DFT (LDA) predicts that tetragonal V5CoGe2 [No. 115] has a DOS within ~0.2 eV of EF of 0.809 states/eV per atom.

WC predicts that tetragonal TiNi5Cu2 [No. 139] (remark: doubtful: the average over energy may be far from the value at the Fermi level itself, and can even change the other way) has a DOS within ~0.2 eV of EF of 0.697 states/eV per atom.